Computed values

Calculations on a vacancy of Zn in InGaZnO4 (space group P2/m) (with its cations ordered, net spin 1 μB at charge -1 and 0 μB at charge -2) with r²SCAN + one-dimensional multiphonon theory with HSE06 coupling (remark: one charge is never the lowest (negative U); such values missed their lab check badly, and real capture can be far faster) yield a direct multiphonon capture cross-section at 300 K (electron capture at charge -1) of 2.5e-20 cm².